When As2Se5 [Fdd2] is calculated with DD-RSH-CAM with spin-orbit coupling, the calculated band gap is 3.00 eV.